Computed values

formula	space group	case	functional	remark	length of the most stretched Ga–O bond at 8% biaxial strain [Å]	length of the most stretched Ga–O bond at 8.5% biaxial strain [Å]	length of the most stretched Ga–O bond at 9% biaxial strain [Å]	length of the most stretched Ga–O bond at 10% biaxial strain [Å]	length of the most stretched Ga–O bond at 11% biaxial strain [Å]	length of the most stretched Ga–O bond at 12% biaxial strain [Å]
Ga2O3 (gallium oxide)	C2/m	β-gallia type, b < c < a setting, β = 104°, biaxially strained with εxx = εyy ≥ 0 and σzz = 0, z normal to (010)	r²SCAN	past the first instability in r2SCAN	2.256	2.351	2.432	2.609	2.780	2.882